{"formula": "IrOsRbP2", "sg": "No. 119", "case": "193Ir Mössbauer spectrum", "xc": "DFT (r2SCAN)", "quadrupolar splitting for Ir [mm/s]": 3.79, "zz component of the Ir electric-field-gradient tensor in its principal axis system [×10²¹ V/m²]": 24.6, "asymmetry parameter η of the Ir EFG tensor": 0.00}
{"formula": "Al2AuHf2", "sg": "No. 12", "case": "197Au Mössbauer spectrum", "xc": "DFT (r2SCAN)", "quadrupolar splitting for Au [mm/s]": 1.85, "zz component of the Au electric-field-gradient tensor in its principal axis system [×10²¹ V/m²]": 17.4, "asymmetry parameter η of the Au EFG tensor": 0.18}
{"formula": "ZnAu2Ba", "sg": "No. 62", "case": "197Au Mössbauer spectrum", "xc": "DFT (r2SCAN)", "quadrupolar splitting for Au [mm/s]": -3.11, "zz component of the Au electric-field-gradient tensor in its principal axis system [×10²¹ V/m²]": -26.1, "asymmetry parameter η of the Au EFG tensor": 0.88}
{"formula": "Al3Au2RhHf3", "sg": "No. 189", "case": "197Au Mössbauer spectrum", "xc": "DFT (r2SCAN)", "quadrupolar splitting for Au [mm/s]": -1.46, "zz component of the Au electric-field-gradient tensor in its principal axis system [×10²¹ V/m²]": -13.7, "asymmetry parameter η of the Au EFG tensor": 0.00}
{"formula": "V5Mo4Au", "sg": "P4/mmm", "case": "197Au Mössbauer spectrum", "xc": "DFT (r2SCAN)", "quadrupolar splitting for Au [mm/s]": -1.87, "zz component of the Au electric-field-gradient tensor in its principal axis system [×10²¹ V/m²]": -17.6, "asymmetry parameter η of the Au EFG tensor": 0.00}
{"formula": "Sc4Ir2Cu3", "sg": "P-3m1", "case": "193Ir Mössbauer spectrum", "xc": "DFT (r2SCAN)", "quadrupolar splitting for Ir [mm/s]": -3.21, "zz component of the Ir electric-field-gradient tensor in its principal axis system [×10²¹ V/m²]": -20.8, "asymmetry parameter η of the Ir EFG tensor": 0.00}
{"formula": "La6AgAu", "sg": "I4/mmm", "case": "197Au Mössbauer spectrum", "xc": "DFT (r2SCAN)", "quadrupolar splitting for Au [mm/s]": -1.09, "zz component of the Au electric-field-gradient tensor in its principal axis system [×10²¹ V/m²]": -10.2, "asymmetry parameter η of the Au EFG tensor": 0.00}
{"formula": "IrZn2BiO8", "sg": "No. 65", "case": "193Ir Mössbauer spectrum", "xc": "DFT (r2SCAN)", "quadrupolar splitting for Ir [mm/s]": -2.57, "zz component of the Ir electric-field-gradient tensor in its principal axis system [×10²¹ V/m²]": -14.6, "asymmetry parameter η of the Ir EFG tensor": 0.94}